Computed values

[HSE] V5GaAl2 in I4/mmm: theoretical Eg = 0.0 eV